Simulation summary

Q: What does r2SCAN+rVV10 give for CaSnSe2 in R-3m?
A: The crystallographic density D_x is 4.91 g/cc, the energy above the convex hull of competing phases is 73 meV per atom and the atomisation energy per atom is 4.11 eV per atom.

Q: What does r2SCAN+rVV10 give for LuAs3O9 in Cc?
A: The crystallographic density D_x is 4.56 g/cc, the energy above the convex hull of competing phases is 72 meV per atom and the atomisation energy per atom is 4.82 eV per atom.

Q: What does r2SCAN give for Zn5SeS4 in P3m1?
A: The crystallographic density D_x is 4.39 g/cc, the energy above the convex hull of competing phases is 11 meV per atom and the atomisation energy per atom is 3.12 eV per atom.

Q: What does r2SCAN+rVV10 give for InAl2As3 in Cc?
A: The crystallographic density D_x is 4.48 g/cc, the energy above the convex hull of competing phases is 3 meV per atom and the atomisation energy per atom is 3.74 eV per atom.